{"compound": "Au₄MnZr", "space_group": "P4/mmm, #123", "method": "r2SCAN", "average volume per atom [Å³ per atom]": 17.9}
{"compound": "Ga₄La₃Pt₂", "space_group": "C2/m, #12", "method": "r2SCAN", "average volume per atom [Å³ per atom]": 23.0}
{"compound": "Pt3Ag2", "space_group": "P-3m1", "method": "r2SCAN", "average volume per atom [Å³ per atom]": 15.9}
{"compound": "CrFe₂MnN", "space_group": "P4/mmm, #123", "method": "r2SCAN", "average volume per atom [Å³ per atom]": 11.5}